Computed values

## Cu2Ti3O8 [No. 12]
r2SCAN+U results
bulk modulus: 143 GPa